formula; space group; system; functional; result
tantalum monocarbide (100); Fm3̄m, cubic; 15.6 Å thick slab, relaxed (1×1) surface cell, cleaved between planes 2.23 Å apart, both surfaces terminated by Ta and C, topmost C atom; r2SCAN meta-GGA; "atomic displacement along the outward surface normal from the bulk-truncated position 0.04 Å; magnitude of the lateral shift from the unrelaxed bulk position 0.00 Å; net Bader charge -1.84 e; nearest C–Ta separation 2.239 Å"
NiAl; Pm-3m; step along [1-11] on the (110) surface, unreconstructed, one layer high, from the vicinal (6 5 -1) surface with terraces 12.9 Å wide, mean over the Al atoms with 10 neighbours within 2.98 Å; DFT (PBEsol); "displacement u⊥ from the bulk lattice site (normal to the vicinal plane, positive outwards) 0.09 Å; mean bond strain with respect to the bulk crystal 0.8 %"